DFT results

Q: What does PET-OMAD-S+D3(BJ) (machine-learned potential) give for a sheet of BiSbI₃Br₃ (remark: doubtful: the cell and its end members may not have kept one structure)?
A: The ΔE_mix vs. isostructural 2D BiSbI₆ and 2D BiSbBr₆ is 1.055 meV/atom.

Task: estimate the DFT (LDA) result for a sheet of BiSbI₅Br (remark: doubtful: it includes the strain energy of another functional's geometry).
Answer: ΔE_mix vs. isostructural 2D BiSbI₆ and 2D BiSbBr₆ 1.694 meV/atom